With r²SCAN, we obtain for Rh3Si7 in Im-3m a reflectance at 450 nm of 53 %, a reflectance at 550 nm of 51 %, a reflectance at 633 nm of 48 % and a reflectance at 650 nm of 48 %.
With r²SCAN, we obtain for Sr₃Mo₂N₆ in No. 44 a number of electrons in occupied 4d states per Mo atom of 3.8, an occupied Mo 4d band center relative to the valence band maximum of -3.59 eV, a number of electrons in occupied 2p states per N atom of 4.2 and an occupied N 2p band center relative to the valence band maximum of -2.15 eV.